## Nb<sub>5</sub>Fe (space group #123), (001) in-plane biaxial strain of +1.6%
hybrid DFT (HSE06) results
net spin moment: 0.1 μ_B/atom

## ZrTi<sub>2</sub>Ru<sub>3</sub> (space group #123)
DFT-PBEsol results
volume: 15 Å³/atom